| Formula | Case | Theory | Remark | Result |
|---|---|---|---|---|
| silicon (111) surface, fully hydrogen-terminated with one H per top Si atom, after adsorbing 2.6 HF per nm² | removal of one surface atom as SiF3(g), 1.15 nm² surface cell | r2SCAN+rVV10 | not checked against measurements; a rebuilt layer, which a real surface needn't reach; an upper bound | minimum removal energy over the sites sampled, any ligands coming from the surface 3.08 eV |
| amorphous 1:2:1 indium-gallium-zinc oxide | O atom (bonded to 2 Ga and 1 Zn; to 3 Ga without the defect; 2.30 Å from the defect) at an O vacancy (charge +2; the missing O was bonded to 3 Ga; nearest metals Ga at 2.0 Å, Ga at 2.1 Å, Ga at 2.2 Å, Zn at 2.7 Å and Zn at 3.1 Å) | DFT (r2SCAN) | not checked against measurements; a learned potential made the glass; without the cell's charged background, about 0.2 eV higher per unit of positive charge; with the core hole its sign may differ | O 1s XPS binding energy shift (initial-state approximation) referenced to the mean of all O sites in the defect-free film 0.09 eV; initial-state oxygen 1s core-electron binding energy minus that of the same atom without the defect 0.12 eV |